At the r2SCAN+rVV10 level, Sb-121 Moessbauer spectrometry of La₇SbBr₁₂ (space group R3̄) shows a Sb isomer shift δ (vs. InSb) of 1.21 mm/s, a quadrupole coupling eQV_zz at the Sb site of -0.49 mm/s, a zz component of the Sb electric-field-gradient tensor in its principal axis system of 1.11 ×10²¹ V/m² and a ηQ(Sb) of 0.00.
At the DFT-r2SCAN level, Sb-121 Moessbauer spectrometry of ordered ZrSb₀.₅As₀.₅ (space group P6₃/mmc) shows a Sb isomer shift δ (vs. InSb) of 1.42 mm/s, a quadrupole coupling eQV_zz at the Sb site of 1.69 mm/s, a zz component of the Sb electric-field-gradient tensor in its principal axis system of -3.85 ×10²¹ V/m² and a ηQ(Sb) of 0.00.
At the r2SCAN+rVV10 level, the 121Sb Mössbauer spectrum of Sr2SnSbS5 (space group Cmc21) shows a Sb isomer shift δ (vs. InSb) of -7.19 mm/s, a quadrupole coupling eQV_zz at the Sb site of -7.57 mm/s, a zz component of the Sb electric-field-gradient tensor in its principal axis system of 17.3 ×10²¹ V/m² and a ηQ(Sb) of 0.55.
At the DFT-r2SCAN level, the 121Sb Mössbauer spectrum of beta-Ni3Sb (space group Fm-3m) shows a Sb isomer shift δ (vs. InSb) of 3.57 mm/s and a quadrupole coupling eQV_zz at the Sb site of 0.00 mm/s.
At the DFT-r2SCAN level, the 121Sb Mössbauer spectrum of LiBeSb (space group P63mc) shows a Sb isomer shift δ (vs. InSb) of 1.91 mm/s, a quadrupole coupling eQV_zz at the Sb site of -1.16 mm/s, a zz component of the Sb electric-field-gradient tensor in its principal axis system of 2.65 ×10²¹ V/m² and a ηQ(Sb) of 0.00.
According to r2SCAN+rVV10, Sb-121 Moessbauer spectrometry of PbCaK₂Sb₂ (space group Ibam) has a Sb isomer shift δ (vs. InSb) of 0.24 mm/s, a quadrupole coupling eQV_zz at the Sb site of 8.05 mm/s, a zz component of the Sb electric-field-gradient tensor in its principal axis system of 18.4 ×10²¹ V/m² and a ηQ(Sb) of 0.98.
According to DFT-r2SCAN, Sb-121 Moessbauer spectrometry of Fe₄HfSb (space group F4̄3m) has a Sb isomer shift δ (vs. InSb) of 2.50 mm/s and a quadrupole coupling eQV_zz at the Sb site of 0.00 mm/s.
At the DFT-r2SCAN level, Sb-121 Moessbauer spectrometry of Co₂SbTe₃ (space group Pm) shows a Sb isomer shift δ (vs. InSb) of -1.09 mm/s, a quadrupole coupling eQV_zz at the Sb site of -12.83 mm/s, a zz component of the Sb electric-field-gradient tensor in its principal axis system of 29.3 ×10²¹ V/m² and a ηQ(Sb) of 0.08.
At the DFT-r2SCAN level, Sb-121 Moessbauer spectrometry of GaAu₄Sb (space group P1̄) shows a Sb isomer shift δ (vs. InSb) of -2.76 mm/s, a quadrupole coupling eQV_zz at the Sb site of 2.48 mm/s, a zz component of the Sb electric-field-gradient tensor in its principal axis system of -5.65 ×10²¹ V/m² and a ηQ(Sb) of 0.43.
At the r2SCAN+rVV10 level, the 121Sb Mössbauer spectrum of Ba2AlSbS5 (space group Pnma) shows a Sb isomer shift δ (vs. InSb) of -5.48 mm/s, a quadrupole coupling eQV_zz at the Sb site of 10.81 mm/s, a zz component of the Sb electric-field-gradient tensor in its principal axis system of -24.7 ×10²¹ V/m² and a ηQ(Sb) of 0.44.
According to r2SCAN+rVV10, Sb-121 Moessbauer spectrometry of Ba₈Sb₃PI₄ (space group R3̄m) has a Sb isomer shift δ (vs. InSb) of 1.16 mm/s, a quadrupole coupling eQV_zz at the Sb site of -2.05 mm/s, a zz component of the Sb electric-field-gradient tensor in its principal axis system of 4.67 ×10²¹ V/m² and a ηQ(Sb) of 0.46.
According to r2SCAN+rVV10, Sb-121 Moessbauer spectrometry of AuLiCsSb (space group R3m) has a Sb isomer shift δ (vs. InSb) of 1.24 mm/s, a quadrupole coupling eQV_zz at the Sb site of 6.87 mm/s, a zz component of the Sb electric-field-gradient tensor in its principal axis system of -15.7 ×10²¹ V/m² and a ηQ(Sb) of 0.00.